Crystal	Symmetry	System	Theory	Result
MgYNS	P4/mmm	-	LAK	conduction-band effective mass 0.36 m_0
alpha-tungstia	P4/ncc, no. 130	+1.5% uniaxial strain parallel to [110]	PBEsol	strain energy 1.779 meV/atom; uniaxial stress (+ tensile, − compressive) 2.607 GPa